formula; space group; system; method; result
La₂Ti₄PdRh₃ intermetallic; Amm2; -; r²SCAN; formation energy per atom -0.65 eV per atom
TiMoReS6; Cm; at 3 GPa; r2SCAN+D3(BJ); "lattice constant a 14.86 angstrom; unit-cell edge length b 3.163 angstrom; unit-cell parameter c 6.879 angstrom; ρ 5.686 g/cm3; mean distance to the closest neighbouring atom 2.375 angstrom; shortest center-to-vertex distance in the Ti coordination polyhedron 2.372 angstrom"
AuBa₂O₂Br; R3̄m; -; r2SCAN+D3(BJ)-ATM; "softest optical mode frequency at q = 0 (negative if unstable) 43.58 cm-1; average electronic part of the relative permittivity 3.620; mean long-wavelength refractive index 1.903; ne − no 0.013"
Ni2GaAl; P63/mmc; -; r²SCAN; volume per atom 12.7 A^3/atom
KLi2As; R-3m; -; DFT-LDA; direction-averaged hole mass mh (harmonic mean) 0.304 m_0
NiCu2Sn2; P-6m2; on the lattice of PdCu2Sn2; HSE; calculated E_gap 0.00 eV
TiNi2B2; I4/mmm; -; rMS-RPBEl; volume per atom 9.5 A^3/atom
CdSnGeZnSe₄; Pm; -; GGA-PBEsol; formation energy per atom -0.41 eV per atom